Simulation summary

Calculations on the 237Np Mössbauer spectrum of NpIn3 in Pm-3m with r²SCAN yield a δ_IS (Np, rel. to NpAl2) of 17 mm/s.
Calculations on the Mössbauer hyperfine parameters of 237Np in monoclinic Rb3Bi2NpSe6 in C2/m with r2SCAN+rVV10 yield a δ_IS (Np, rel. to NpAl2) of 23 mm/s.
Calculations on the 237Np Mössbauer spectrum of MgScNpO6 in P-31c with r²SCAN yield a δ_IS (Np, rel. to NpAl2) of -83 mm/s, a Np quadrupole coupling constant of 40.55 mm/s, an EFG V_zz (Np) of 20.7 ×10²¹ V/m² and an electric field gradient asymmetry η at the neptunium nucleus of 0.00.
With r²SCAN, we obtain for the Mössbauer hyperfine parameters of 237Np in orthorhombic UNp2O6 in Immm a δ_IS (Np, rel. to NpAl2) of -2 mm/s.
With r2SCAN+rVV10, we obtain for the 237Np Mössbauer spectrum of NpSe2Br2 in C2/m a δ_IS (Np, rel. to NpAl2) of 10 mm/s.
With r²SCAN, we obtain for the Mössbauer hyperfine parameters of 237Np in trigonal CdInNpBr6 in P-31c a δ_IS (Np, rel. to NpAl2) of 28 mm/s.
Calculations on the Mössbauer hyperfine parameters of 237Np in rhombohedral MnNpBr6 in R-3 with r²SCAN yield a δ_IS (Np, rel. to NpAl2) of 0.00 mm/s.
With r²SCAN, we obtain for the Mössbauer hyperfine parameters of 237Np in monoclinic MgCd2NpO6 in P21/c a δ_IS (Np, rel. to NpAl2) of -63 mm/s.
Calculations on the Mössbauer hyperfine parameters of 237Np in triclinic RbFeNpN3 in P-1 with r²SCAN yield a δ_IS (Np, rel. to NpAl2) of -24 mm/s.
With r²SCAN, we obtain for the Mössbauer hyperfine parameters of 237Np in orthorhombic Tl3NpI8 in C222 a δ_IS (Np, rel. to NpAl2) of 2 mm/s.
Calculations on the 237Np Mössbauer spectrum of NpHI2 in Cm with r2SCAN+rVV10 yield a δ_IS (Np, rel. to NpAl2) of 28 mm/s.
With r²SCAN, we obtain for the 237Np Mössbauer spectrum of CsNp(SO4)2 in P21/c a δ_IS (Np, rel. to NpAl2) of 38 mm/s.
Calculations on the Mössbauer hyperfine parameters of 237Np in tetragonal NpO2Br2 in I4/mmm with r2SCAN+rVV10 yield a δ_IS (Np, rel. to NpAl2) of -52 mm/s.
Calculations on the Mössbauer hyperfine parameters of 237Np in orthorhombic LiMnNp2O8 in Cmmm with r²SCAN yield a δ_IS (Np, rel. to NpAl2) of -54 mm/s.
With r²SCAN, we obtain for the Mössbauer hyperfine parameters of 237Np in orthorhombic Np(PO4)F in Pnma a δ_IS (Np, rel. to NpAl2) of -6 mm/s.
Calculations on the Mössbauer hyperfine parameters of 237Np in monoclinic K3TlNp2Te6 in C2/m with r2SCAN+rVV10 yield a δ_IS (Np, rel. to NpAl2) of 10 mm/s.
With r²SCAN, we obtain for the Mössbauer hyperfine parameters of 237Np in monoclinic BaNpMoO6 in C2 a δ_IS (Np, rel. to NpAl2) of -51 mm/s.
Calculations on the Mössbauer hyperfine parameters of 237Np in monoclinic Rb3NpPu2Se6 in C2/m with r2SCAN+rVV10 yield a δ_IS (Np, rel. to NpAl2) of 23 mm/s.
With r2SCAN+rVV10, we obtain for the Mössbauer hyperfine parameters of 237Np in monoclinic Cs3Ac2NpSe6 in C2/m a δ_IS (Np, rel. to NpAl2) of 25 mm/s.
Calculations on the 237Np Mössbauer spectrum of Y6NpO12 in R-3 with r²SCAN yield a δ_IS (Np, rel. to NpAl2) of -62 mm/s.
With r²SCAN, we obtain for the Mössbauer hyperfine parameters of 237Np in monoclinic Sr2NpHfO6 in C2/m a δ_IS (Np, rel. to NpAl2) of -11 mm/s.
Calculations on the 237Np Mössbauer spectrum of NpSi3 in Pm-3m with r²SCAN yield a δ_IS (Np, rel. to NpAl2) of -2 mm/s.
With r²SCAN, we obtain for the Mössbauer hyperfine parameters of 237Np in orthorhombic Cu2NpIrO8 in Cmmm a δ_IS (Np, rel. to NpAl2) of -59 mm/s.
With r²SCAN, we obtain for the Mössbauer hyperfine parameters of 237Np in monoclinic TlNiNpS3 in P21/m a δ_IS (Np, rel. to NpAl2) of 7 mm/s.